Computed values

(TiO₂)₀.₈₁(Bi₂O₃)₀.₁₉ glass by r2SCAN+rVV10 (remark: a learned potential made the glass; this method failed its lab check; its conductivities tend to be low) => Allen–Feldman κ at 100 K 0.396 W m⁻¹ K⁻¹, Allen–Feldman κ at 150 K 0.578 W m⁻¹ K⁻¹, Allen–Feldman κ at 200 K 0.713 W m⁻¹ K⁻¹, Allen–Feldman κ at 250 K 0.809 W m⁻¹ K⁻¹, Allen–Feldman κ at 400 K 0.965 W m⁻¹ K⁻¹, Allen–Feldman κ at 500 K 1.01 W m⁻¹ K⁻¹
Te₅₈.₃₃Sb₃₃.₃₃Ge₈.₃₃ glass by r2SCAN+rVV10 (remark: a learned potential made the glass; this method failed its lab check; its conductivities tend to be low) => Allen–Feldman κ at 600 K 0.155 W m⁻¹ K⁻¹
Hf₀.₇La₀.₂₃Si₀.₀₇O₀.₈₈₄N₀.₆₆₇ glass by r2SCAN+rVV10 (remark: a learned potential made the glass) => clamped-ion relative permittivity 5.38, ε_s 23.5
O₆₂.₅Al₂₅Hf₁₂.₅ glass, Mg substitutional on Al, mean over sites, Fermi level at the valence band's top, against hcp Mg and fcc Al by r²SCAN (remark: the same calculation in HSE06 failed its lab check; a learned potential made the glass) => E_f (q = 0) 3.30 eV, E_f (q = -1) 3.60 eV